amorphous In-Ga mixed oxide with a molar In-to-Ga ratio of 1:5, O atom (bonded to 1 In and 3 Ga; to 1 In and 2 Ga without the defect; 3.92 Å from the defect) at an O vacancy (charge +2; the missing O was bonded to 3 Ga; nearest metals Ga at 1.9 Å, Ga at 2.2 Å, Ga at 2.8 Å, Ga at 3.0 Å and Ga at 3.3 Å) / r²SCAN (remark: such values missed their lab check; a learned potential made the glass; includes a lasting rearrangement of the glass) / ¹⁷O quadrupolar coupling constant C_Q: -2.18 MHz / EFG tensor asymmetry: 0.58
vacant Si site near the interface of SiO2 on 4H-SiC(1-100), 4H-SiC side of interface 2, 0.2 Å deep, C_3O_1 site / HSE06 (remark: one site in one model; a broken-symmetry spin state; this method missed its lab check) / effective correlation energy U_eff at charge state -2: 0.95 eV
zincblende gallium phosphide (#216), Te_P–Va_Ga, charge -1, spin 1/2, about Cs symmetry, nucleus: P with 4 Ga at 2.36 to 2.38 Å, 3.79 Å from the atom with the most spin / r²SCAN on HSE06 geometries / N↑ − N↓ in the atom's Voronoi cell: 0.040 electrons
hexagonal zirconium diboride (#191), Cr_Zr center, chemical potentials bounded by the elemental phases or spontaneous vacancy formation, competing compounds not considered / optB86b-vdW on r²SCAN geometries (remark: not checked against measurements; may not be converged with the cell's size) / Cr impurity formation energy in the Zr-rich limit, referenced to bulk Cr: 3.48 eV / Cr impurity formation energy in the B-rich limit, referenced to bulk Cr: 0.33 eV
tin-doped Ga2O3 in the α (R-3c) phase (Sn on 6.25% of Ga sites, 2.6×10²¹ Sn atoms per cm³), neutral dopants in a periodic supercell, undoped r2SCAN lattice parameters, without SOC / TASK on r²SCAN geometries (remark: the same calculation in HSE06 missed its lab check) / computed host band gap change from the same number of free electrons alone (jellium countercharge, no dopant atoms): -0.072 eV / optical mass of the pristine host at the same free-electron density with compensating jellium: 0.537 m₀ / unscreened plasma frequency of the undoped host with the same number of electrons in a jellium background: 2.58 eV
H3PO4-mediated Si–O bond scission in the SiO2 model cluster Si(OH)2F-OSiH3 in water, with 3 extra explicit water molecules and 1 M etchant, via an associative route / r²SCAN-D4/SMD//B3LYP-D4 (remark: this method missed its lab check) / G(adduct intermediate) − G(separated reactants) at 25 °C: 19.0 kJ/mol
densified glassy SiO2, reaction Si-O + NH3 → Si-NH2 + H-O of one molecule with one Si-O bond, minimum from a search over such bonds / r²SCAN on r²SCAN+rVV10 geometries (remark: the same calculation in r2SCAN+rVV10 missed its lab check on reaction energies; the glass is a bond-switching model) / ΔE_rxn (vs. free molecule + empty glass, negative = favourable): -0.05 eV
alpha-alumina, Mn_Al center, charge -1, spin 5/2, about C3 symmetry, nucleus: Mn with 6 O at 1.99 to 2.21 Å, part of the defect and with the most spin / HSE06 / N↑ − N↓ in the atom's Voronoi cell: 4.572 electrons / net s-electron spin within the atom's projector augmented-wave sphere: 0.021 electrons / p contribution to the site's PAW-sphere spin magnetisation: 0.034 electrons / integrated d spin density inside the atomic PAW sphere: 4.471 electrons
F/Si(100) at a coverage of 13.5 atoms/nm² (starting from the clean p(2×2) buckled-dimer surface), one impact of a neutral 35 eV Ar atom, incidence along the surface normal, impact parameter 0.72 Å with respect to F at height 1.0 Å and 1.81 Å with respect to Si at depth 0.2 Å, surface temperature 0 K, depth counted downward from the top host atom / r²SCAN molecular dynamics (remark: one trajectory, not a mean) / projectile depth at 1 fs: -4.15 Å / projectile depth at 6 fs: -3.50 Å / projectile depth at 11 fs: -2.85 Å / projectile depth at 16.4 fs: -2.21 Å / projectile depth at 18.8 fs: -1.96 Å / projectile depth at 23.3 fs: -1.61 Å
reaction MoO2(acac)2* → MoO(acac)2* + O* on Mo(110) precovered with 1.7 acac per nm², 1.75 nm² cell, acac: acetylacetonate / optB88-vdW//rev-vdW-DF2 (remark: the same calculation in rev-vdW-DF2 missed its lab check on clean surfaces' barriers; the saddle has no imaginary mode on a rigid slab; the layer rearranges into a higher form than its reference, and a lower one may exist; the search may have missed a lower arrangement of the layer) / activation energy from the adsorbed reactant: 1.04 eV / TS energy vs. gas-phase reactant: -4.52 eV / ΔEa,app (covered − clean), with gas-phase reference states: 1.24 eV
cubic titanium nitride (#225), randomly placed Ta atoms on Ti sites, concentration 24% on the titanium sublattice, 12.0 per 100 sites overall / PBEsol / rms displacement u_rms of atoms from their lattice sites: 0.03 Å / maximum principal strain across cells, referenced to the volume-matched perfect crystal, with an uncertainty of up to 2 percentage points: 0.2 %
surface reaction SiH3N(CH3)2(ads) → N(CH3)2(ads) + SiH3(ads) on Co/Si-terminated CoSi(100) with preadsorbed Si at a coverage of 13.7 nm⁻², cell cross-section 1.17 nm^2 / harmonic transition-state theory on rev-vdW-DF2 (remark: this method missed its lab check on clean surfaces' barriers; may be too fast, as any rise to the separated fragments isn't counted) / log₁₀ of the forward rate constant kf (s⁻¹) at 200 °C: 8.1 / log₁₀ of the forward rate constant kf (s⁻¹) at 300 °C: 8.9 / log₁₀ of the forward rate constant kf (s⁻¹) at 400 °C: 9.4 / log10 of the reaction probability per incident gas molecule at 300 °C: -1.2
As_Si close to the SiO2–Si3N4 interface, layer: amorphous SiO2, distance from interface 2: 1.1 Å, bonded atoms: 1 N + 3 O / HSE06 (remark: one site in one model; this method missed its lab check) / ε(+1/0) − E_VBM, a-Si3N4: 0.93 eV / trap depth below the conduction band of amorphous Si3N4, +1/0 transition: 3.51 eV / ε(+1/0) − E_VBM, a-SiO2: 3.27 eV / trap depth below the conduction band of amorphous SiO2, +1/0 transition: 4.21 eV / ε(0/-1) − E_VBM, a-Si3N4: 1.16 eV / trap depth below the conduction band of amorphous Si3N4, 0/-1 transition: 3.28 eV
B at the Σ13 (510)[001] symmetric tilt grain boundary in bcc W, optimal segregation site, A = 0.77 nm² per solute atom / r²SCAN / nearest W neighbour distance from the B solute: 2.36 Å / q_Bader of the B solute: -1.18 e / volume of the Voronoi polyhedron around the B solute: 11.2 Å³
polar orthorhombic (Pca21) Hf0.25Zr0.75O2 with Mg on 6.25% of the cation sites and compensating vacancies on 3.12% of the O sites, stress-free, one quasi-random Zr23Hf7Mg2O62 cell / LDA (remark: not checked against measurements) / arithmetic mean of the Voigt and Reuss bulk moduli: 215 GPa / polycrystalline shear modulus in the Hill approximation: 95 GPa
cubic yttrium oxide (#206), Ca_Y–N_O, lowest formation energy configuration for each q / HSE06 (remark: the supercell may bias an open shell's anisotropy; not checked against measurements) / variation in defect formation energy with Fermi level at the top of the valence band, charge state +2, isotropic volume change of -1.5%: 122 meV / variation in defect formation energy with Fermi level at the top of the valence band, charge state +2, isotropic volume change of +1.5%: -129 meV / ΔEf at -2% biaxial strain in the (001) plane, lowest-energy defect orientation, q = +2, EF = E_VBM: 52 meV / ΔEf at +2% biaxial strain in the (001) plane, lowest-energy defect orientation, q = +2, EF = E_VBM: -174 meV / strain-induced shift in formation energy for the lowest-energy defect orientation, uniaxial stress along [110], -1% strain, q = +2, EF = E_VBM: -23 meV / strain-induced shift in formation energy for the lowest-energy defect orientation, uniaxial stress along [110], +1% strain, q = +2, EF = E_VBM: -40 meV
Ru(0001), with a quarter layer of O in hcp hollows (2×2), band of the symmetric Ti-N stretch of N bonded to two C and Ti (one mode per cell) at the reacting site after the step Ti(NMe2)4 → Ti(NMe2)3* + NMe2*, 1.0 nm² cell / rev-vdW-DF2 (remark: the product may have lower forms) / mean length of the bonds involved in the stretch: 1.940 Å
MgO (Fm-3m), F on O's site next to F on O's site, charge +1, spin 1/2, about D2h symmetry, nucleus: O with 6 Mg at 2.09 to 2.14 Å, 2.09 Å from the atom with the most spin, mean of 4 alike / r²SCAN on HSE06 geometries (remark: this charge is never the stable one; in a test radical the isotropic part was over 25% off the all-electron value) / ¹⁷O Fermi contact term: -79.0 MHz / anisotropic ¹⁷O hyperfine coupling constant b (A∥ = a + 2b): -2.85 MHz
Si2H6* splitting into 2 SiH3* on Si-terminated NbSi2(10-12) precovered with 5.2 I per nm², cell cross-section 1.53 nm^2 / r²SCAN+rVV10//rev-vdW-DF2 (remark: the same calculation in rev-vdW-DF2 missed its lab check on clean surfaces' barriers; the surface itself rearranges; an adsorbed state may be short-lived; the layer rearranges into a higher form than its reference, and a lower one may exist; no saddle, and the path may rise further) / proposed-path barrier height above the adsorbed initial state: 1.74 eV
one N atom on free-standing monolayer 1H-WS2 with two S vacancies, one in each face and as close as they can be / HSE06-D3(BJ) on r²SCAN+rVV10 geometries (remark: r2SCAN+rVV10 missed the one such barrier measured; bonds of the sheet break open; partly strain, at r2SCAN+rVV10's lattice constant) / ETS for permeation (relative to the free atom): -6.27 eV / energy relative to ½ N2 at the transition state for passing through: -1.40 eV / penetration TS energy referenced to an adatom on the defect-free sheet: -5.44 eV
orthorhombic rhodium silicide (#62), free-standing 0.77 nm thick (010) film, 5-layer slab / r²SCAN (remark: magnetic here, unlike the bulk, perhaps spuriously; functionals differ widely on its moments) / DOS at EF: 0.367 states/(eV atom)
Al(N(CH3)2)2* + CuI* → Al(N(CH3)2)2I* + Cu* on the Al/Cu-terminated (101) surface of θ-CuAl2 / optB88-vdW//rev-vdW-DF2 (remark: the same calculation in rev-vdW-DF2 missed its lab check; the surface itself rearranges) / barrier height from the separately adsorbed reactants: 0.06 eV
amorphous phase of In-Ga-Zn-O with 1:4:1 cation stoichiometry, O atom (bonded to 2 In and 1 Ga; 2.70 Å from the defect) at an O vacancy holding two H (charge 0; as two H on metals; the missing O was bonded to 3 Ga; nearest metals Ga at 2.1 Å, Ga at 2.3 Å, Ga at 2.9 Å, Zn at 3.0 Å and Ga at 3.2 Å) / LAK on r²SCAN geometries (remark: such values missed their lab check; a learned potential made the glass; includes a lasting rearrangement of the glass) / ¹⁷O quadrupolar coupling constant C_Q: 4.94 MHz
defect complex of C_O and H near the interface of amorphous HfO2 on amorphous InGaZnO4, z = 6.7 Å into amorphous InGaZnO4, with z = 0 at interface 1 / HISS (remark: one site in one model; shallow levels aren't counted; the passivant doesn't stay bonded at the defect; a nearby site is lower; a lower state of another sort isn't counted; includes a wider rearrangement of the stack) / preferred charge state for a Fermi level at the valence band top of amorphous InGaZnO4: 7 e / equilibrium defect charge in the n-type limit, EF = EC of amorphous InGaZnO4: -1 e
beta-Ga2O3 (C2/m), Hf on Ga's site next to a vacancy of O, on the Ga site with 6 O neighbours at a mean 2.00 Å and the O site with 4 Ga neighbours at a mean 2.01 Å, net spin 1 μB at charge +2 and 0 μB at charge +1, in a metastable form at charge +2 and +1 / HSE06 (remark: one charge is never the lowest (negative U); the pair isn't bound at some charges) / mass-weighted displacement ΔQ between charge states +2 and +1: 3.76 amu^½ Å / largest atomic displacement between the +2 and +1 charge states: 0.32 Å
gaseous PtCl2, name: platinum dichloride / G0W0@ωB97X-D3(BJ)//ωB97X-D3(BJ) (remark: not checked against measurements) / negative of the energy of occupied level 13 relative to vacuum, counted from the highest, degenerate levels grouped: 25.2 eV / negative of the energy of occupied level 14 relative to vacuum, counted from the highest, degenerate levels grouped: 25.9 eV
amorphous HfO2/monolayer WS2 stack, O atom (bonded to 3 Hf at 2.02 to 2.13 Å; 1.8 Å from the defect's centre; 3.3 Å into the amorphous HfO2 from the interface) at an O vacancy (charge +2; 4.2 Å into the amorphous HfO2 from the interface) in a stack / HSE06 on HSE06+D3(BJ) geometries (remark: one small model of the interface) / net charge on O from ground-state IAO population analysis: -0.76 e
B1-phase AlN with In occupying 4.17% and Gd occupying 4.17% of cation sites, unstressed, disorder represented by a single Al44In2Gd2N48 quasirandom cell / r²SCAN+rVV10 / cell volume divided by the number of cation sites: 17.53 Å³
amorphous In-Zn mixed oxide with a molar In-to-Zn ratio of 1:3, O atom (bonded to 1 In and 3 Zn; 3.66 Å from the defect) at interstitial H (charge -1; as a hydroxyl; nearest metals Zn at 2.4 Å, Zn at 2.9 Å, In at 2.9 Å, Zn at 2.9 Å and In at 3.0 Å) / HSE06 on r²SCAN geometries (remark: such values missed their lab check; a learned potential made the glass; it may ionize in a larger cell; metals trap two of the electrons, and in HSE06 such forms are almost never as stable as charge +1; includes a lasting rearrangement of the glass) / ¹⁷O quadrupolar coupling constant C_Q: -1.68 MHz
bare Ti(0001), ordered monolayer of the carboxylic acid C9H18O2 (R-COOH → RCOO* + ½ H2, R = octyl), 4.49 molecules per nm², 1 per cell / BEEF-vdW on rev-vdW-DF2 geometries (remark: not checked against measurements; r2SCAN+rVV10's magnetism here may be an artefact) / φ (uncoated substrate): 4.54 eV
C interstitial near the Al2O3/4H-SiC(0001) interface, 0.7 Å into the amorphous Al2O3 from interface 1, the Si face, (0001), of 4H-SiC against Al2O3, bonded to 1 C + 3 Si at charge +2, bonded to 4 Si at charge -2 / r²SCAN (remark: one site in one model; a metastable level in HSE06; includes a wider rearrangement of the stack; the defect moves or rebonds away from this site; not converged with the cell's size; the same calculation in HSE06 missed its lab check) / trap energy ET − EV for the 0/-1 transition, with EV of 4H-SiC: 1.47 eV / trap energy ET − EV for the -1/-2 transition, with EV of 4H-SiC: 0.65 eV
fcc Cu Σ3(112)[1-10] symmetrical tilt grain boundary with Ge solute, one impurity atom per 0.63 nm² / r²SCAN (remark: only its sign was checked against measurements) / free-surface minus interface segregation energy per solute atom (Rice-Wang, negative = embrittling), with the most stable site on either fracture surface: -0.80 eV / change in ideal work of separation per area, solute in its most stable free-surface site on either side: -0.20 J/m2